First-principles data

| Crystal | Symmetry | Case | Method | Remark | Result |
|---|---|---|---|---|---|
| substitutional Mg on the Ta site in amorphous Ru₅₀Ta₅₀ | - | mean over sites | r²SCAN | this method missed its lab check; a learned potential made the glass; only 2 sites gave a value; sites were chosen for an easy hop of the host's atom | ΔE_a vs Ta self-diffusion, vacancy hop (barrier difference − binding) -0.71 eV |
| c-Si | - | pair made of Zn at a substitutional site and Zn at a substitutional site, charge 0, spin 1, about D3d symmetry, nucleus: Si with 4 Si at 2.36 Å, 4.42 Å from the atom with the most spin, mean of 6 alike | PBEsol on HSE06 geometries | the ground state is unsure; probably depends on the cell's size | Voronoi spin population of the atom 0.003 electrons |
| pristine W(110) | - | reaction [C4H10O3P]H* + HfCp(NMe2)3 → [C4H10O3P]Hf(C5H5)(NMe2)2* + HNMe2 (HfCp(NMe2)3 = (cyclopentadienyl)tris(dimethylamido)hafnium) at a full inhibitor layer of butylphosphonic acid (bound by BuPO3H2 → PC4H10O3* + ½ H2; 5.4 per nm²), 1.48 nm² cell, gas at 10 Pa | transition-state theory on r2SCAN+rVV10 | not checked against measurements; from a constrained structure, not a true saddle; with estimated vibrations | Arrhenius activation energy referenced to the adsorbed state at 250 °C 5.99 eV; log₁₀ of the Arrhenius prefactor for the surface reaction starting from the adsorbed state, in s⁻¹, at 250 °C 8.2; decadic logarithm of the rate coefficient in s⁻¹ for reaction out of the adsorbed state at 250 °C -49.5; lg of the reactive collision probability at the surface at 250 °C -63.1 |
| low-density amorphous structure of InGaZnO₄ at 5.24 grams per cubic centimetre | - | Ga atom (with a share of the trapped electrons; neighbours O at 1.85, 1.91 and 1.93 Å; nearest metal In at 2.60 Å; 2.54 Å from the defect) at interstitial H (charge -1; as a hydroxyl; nearest metals Ga at 2.5 Å, In at 2.6 Å, In at 2.8 Å, In at 2.8 Å and In at 3.1 Å) | HSE06 on r2SCAN geometries | such values missed their lab check; a learned potential made the glass; metals trap two of the electrons, and in HSE06 such forms are almost never as stable as charge +1 | quadrupole interaction constant C_Q of the ⁷¹Ga nucleus -27.8 MHz; quadrupolar asymmetry parameter η_Q 0.47 |
| pristine Ru(0001) | - | reaction benzotriazole → C6H5N3* (with its ring open), 1.01 nm² cell | RPBE//r2SCAN+rVV10 | r2SCAN+rVV10 missed its lab check on barriers | activation energy from the adsorbed state 0.16 eV; energy of the transition state with respect to the separated reactants -0.05 eV |
| a (111) superlattice of rock-salt MgO and CaO | - | 1 and 1 cation planes in turn, stress-free, space group R-3m, pseudocubic axes a ≤ b ≤ c | PBEsol on r2SCAN+rVV10 geometries | not checked against measurements | average BEC of O along a -2.20 e; average Z*_bb(O) -2.20 e; average c-axis Born charge of oxygen -2.20 e |
| fluorinated rutile SnO2(110), with 4.7 terminal F and 4.7 bridging F per nm², after replacing 4.7 O per nm² by 2 F each | - | reaction O(surface) + F2(g) → 2 F(surface) + 1/2 O2(g), 1.29 nm² cell | rev-vdW-DF2//r2SCAN+rVV10 | not checked against measurements; a rebuilt layer, which a real surface needn't reach; sensitive to the slab's thickness | cumulative average reaction energy up to this coverage, starting from zero -3.20 eV |
| a parallel bilayer of BN in Ab Bc stacking | - | at +1% biaxial strain, sites lettered from the bottom, anions in capitals | DFT-LDA | not checked against measurements | E_v vs. top-surface vacuum level -6.019 eV; conduction-band minimum (CBM) measured from the upper-surface vacuum level -1.750 eV |
| the Σ77 (645)[11-2] symmetric tilt grain boundary in fcc Al | - | - | r²SCAN | - | smallest distance between two Al atoms 2.63 Å |
| gas-phase dissociative electron attachment e⁻ + GeCpMe3 → GeMe3⁻ + Cp | - | - | B2GP-PLYP-D3(BJ)//ωB97X-D3(BJ) | not checked against measurements | thermodynamic threshold energy at 0 K 1.72 eV |
| low quartz (SiO₂) | - | Ir-on-Si substitution, net spin 2 μB at charge +1 and 3 μB at charge 0, in a metastable form at charge +1 | r²SCAN | such energies were too low in their lab check | vertical transition energy for radiative electron capture, initial charge state +1 4.28 eV; vertical optical transition energy for electron ionization at q = 0 6.47 eV; vertical emission energy for radiative hole capture at charge state 0 0.14 eV; vertical absorption energy for exciting a valence band electron to the defect at charge +1 2.33 eV |
| bare, unpassivated (001) surface of the C54 polymorph of TiSi₂ | - | surface Si atom (bonded to 2 Si and 4 Ti, and to Sn of the adsorbate; 0.1 Å below the adsorbate-free surface's top heavy atom) beside reacted Sn(NMe2)4 (split into C2H6NSn (on Si and Ti), 2 × C2H6N (on Ti) and C2H6N (on Si)), coverage 0.64 per nm² | RPBE ΔSCF on r2SCAN+rVV10 geometries | its lab check passed, but had no case like this; the thin slab distorts; the surface is metastable, as it has a lower form; other products may be lower | Si 2p3/2 BE (vs. E_F, one-point calibration to experiment) 99.13 eV; E_B(Si 2p3/2) − E_B(substrate Si 2p3/2) 0.05 eV |
| amorphous hydrogenated silicon carbonitride (a-SiCN:H) containing 21 at.% hydrogen (Si₄₆N₃₂C₂₆H₂₈ model) | - | one Ar atom, at one cell's bottleneck, in a ring of 9 Si, 4 C and 5 N atoms, centred 1.34 Å from the nearest atom of the undisturbed glass, closest contact Ar to H 2.05 Å | r2SCAN+rVV10 | not checked against measurements; the glass is a bond-switching model | activation energy for permeation, from the gas phase to the top of the easiest path through the glass 2.67 eV; activation energy for diffusion, from the most stable site to the top of the easiest path through the glass 2.57 eV; ΔZPE (permeation barrier) 0.03 eV |
| gaseous GaH3(py) | - | name: trihydrido(pyridine)gallium | binary-encounter-Bethe (BEB) theory on Hartree-Fock orbitals with an ωB97M-V threshold | not checked against measurements | total electron-impact ionization cross section at 70 eV 15.5 Å²; total electron-impact ionization cross section at 100 eV 15.2 Å²; total electron-impact ionization cross section at 200 eV 12.2 Å²; total electron-impact ionization cross section at 500 eV 7.40 Å²; total electron-impact ionization cross section at 1000 eV 4.59 Å² |
| Si substituting for Co at the coincidence interface of B20 CoSi(001) with Ta-terminated WC-type TaN(0001) | - | one antisite atom per 1.54 nm², matched at 8:21 surface cells, rotated by 0°, TaN strained by -0.5% and -1.5% | RPBE | the same calculation in r2SCAN missed its lab check; an idealized interface, with no sites tried inside the TaN; the interface was relaxed in a higher electronic state; the host has moments that may be an artifact; the conductor would break within itself first | Rice–Wang ΔW_sep per antisite atom, antisite on the CoSi fracture surface (negative = embrittling) -0.65 eV |
| the first transition state in the aqueous cleavage of the Si-C bond of Si(CH3)2(OH)-CH3 (a cluster model of a low-k organosilicate) by acid hydrolysis with H3O⁺ | - | 3 further explicit waters, etchant at 1 mol/L, dissociative path; at this point: Si-C breaks and 2 H transfers | ωB97M-V/SMD//B3LYP-D4 | - | Wiberg bond order (WBO) of the silicon–carbon bond to the leaving group 0.48; IAO net charge q(Si) of the central atom 1.65 e; net atomic charge of the leaving C from IAO population analysis -0.89 e |
| wurtzite AlN with Zr on 12.5% of the cation sites and compensating vacancies on 4.17% of the cation sites | - | stress-free, one quasi-random Al40Zr6N48 cell, lowest unconstrained path found for polarization reversal in 48 formula units | DFT-LDA | not checked against measurements | barrier height for polarization switching 68.1 meV per formula unit |
| Sc adatom on free-standing 1L 1H-TaS₂ with one V_Ta point defect | - | - | RPBE on rev-vdW-DF2 geometries | the same calculation in r2SCAN+rVV10 missed its lab check | E_bind at the most favourable binding site, free-atom reference, positive when bound 9.32 eV; energy change from an adatom on the pristine sheet to the most stable site -3.65 eV |
| bare Pt(111) | - | C atom (in C3H9Si; bonded to 3 H and Si; one of 3 alike) of reacted SiMe3Cl (split into C3H9Si (on Pt) and Cl (on Pt)), coverage 0.94 per nm² | PBEsol ΔSCF on r2SCAN+rVV10 geometries | its lab check passed, but had no case like this; other products may be lower | C 1s BE (vs. E_F, one-point calibration to experiment) 282.93 eV |
| GaAs(110) slab with each top Ga terminated by a single OH and each top As by a single H | - | Cl atom (in ClMoO2; bonded to Mo) of the adsorbed product of the step O-H* + MoO2Cl2 → O-MoO2Cl* + HCl, coverage 0.74 per nm² | r2SCAN on r2SCAN+rVV10 geometries | the surface is metastable, as it has a lower form; the product may have lower forms; less sure, as electrons probably drifted into a level that the hole pulls down | q_Bader(Cl) with the core hole (hole charge included) 0.14 e; gain in QTAIM electron population of the adsorbate due to the core hole (exaggerates the charge transfer) 0.27 |
| α-Al2O3 | R-3c | Au on Al's site, charge +2, no free-carrier scattering, 1e20 defects/cm³ | HSE06 (partly with r2SCAN force constants) + T-matrix and Boltzmann transport | the same calculation in r2SCAN missed its lab check on dopants that give free carriers; the defect's scattering is probably a little low | average phonon-defect scattering rate at 2 THz due to force-constant changes only 0.55 ns⁻¹; average phonon-defect scattering rate at 3 THz due to force-constant changes only 3.0 ns⁻¹; average phonon-defect scattering rate at 4 THz due to force-constant changes only 9.6 ns⁻¹; average phonon-defect scattering rate at 6 THz due to force-constant changes only 48 ns⁻¹; average phonon-defect scattering rate at 8 THz due to force-constant changes only 84 ns⁻¹; average phonon-defect scattering rate at 12 THz due to force-constant changes only 140 ns⁻¹ |
| SiC | P6₃mc | Zr_Si at the (4,4) quadruple Shockley stacking fault (4SSF) on (0001), 4H polytype, Zhdanov numbers counted towards the Si face, charge 0 | HSE06 on r2SCAN geometries (VASP) | not checked against measurements | segregation energy at the site closest to the fault plane (relative to the bulk cubic site, negative if bound) 0.241 eV; minimum segregation energy over sites near the fault (with respect to the cubic site in the bulk, negative for attraction) 0.012 eV |
| amorphous TiO2 with 4.1 OH per nm² | - | reaction O-H* + Hf(NMe2)4 → O-Hf(NMe2)3* + HNMe2 (Hf(NMe2)4 = tetrakis(dimethylamido)hafnium) at a full inhibitor layer of bis(dimethylamino)dimethylsilane (bound by SiMe2(NMe2)2 + H* → SiC4H12N* + C2H7N; 2.0 per nm²), 1.46 nm² cell | HSE06-D3(BJ)//r2SCAN+rVV10 | not checked against measurements; one patch of a glass that a learned potential made | E(adsorbed products) − E(separated reactants) -1.67 eV; ΔE_rxn (separated reactants → separated products) -1.17 eV |
| atomic H on the stepped Ir(211) surface | - | the most weakly bound atom of an adsorbed layer of 9.6 H atoms/nm² (7 per cell), with the others left on the surface, most stable site | rev-vdW-DF2 | - | maximal host-lattice displacement u_max produced jointly by all H atoms in the cell 0.07 Å; total host strain energy E_strain from all H atoms in the cell 0.14 eV |